At the DD-PBE0 on HSE06 geometries level, Nb substituting for Si in 4H-silicon carbide (#186) (4H polytype, silicon k site, 0 charge state, spin-1/2, approximate point group C1) (remark: not fully relaxed) shows a total spin population on the C atoms of 0.16 electrons, a total spin population on the Nb atoms of 0.67 electrons and a total spin population on the Si atoms of 0.18 electrons.
According to r2SCAN on r2SCAN+rVV10 geometries, one NO molecule in amorphous SiO2 of low density (remark: not checked against measurements; the glass is a bond-switching model; the search can miss sites where the gas takes an electron or reacts; in some cells what the saddle joins is unconfirmed, or the top is approximate, as no saddle converged) has a permeation energy barrier ΔE$_{perm}$ (top of the easiest pathway through the glass, with the free gas as zero), median value for 5 cells of -0.03 eV and a median diffusion activation energy E$_{D}$ (5 cells, maximum along the most favourable pathway through the glass, measured from the most stable site) of 0.10 eV.